At the HSE06 level, a Mg substitutional on Bi (Mg$_{\mathrm{Bi}}$) in alpha-dibismuth triselenide shows a d$_{NN}$(Mg–Se) at q = -1 of 2.71 Å and a displacement of Mg from the lattice site in charge state -1 of 0.12 Å.